{"compound": "monoclinic indium gallium zinc oxide", "space_group": "P2/m, monoclinic", "system": "hydrogen at an interstitial site (H_i), Ga and Zn ordered in rows, charge +1, atom: Zn with 5 O at 1.93 to 2.26 Å, 2.2 Å from the defect", "method": "HSE06 ΔSCF on r²SCAN geometries", "remark": "such values missed their lab check, which had only other elements", "ΔE_B(Zn 2p) relative to the perfect crystal [eV]": 0.68}